First-principles data

NbCd3 (No. 221), (111)-oriented surface, 12.2 Å thick layer | BLYP | E_vac − EF 3.43 eV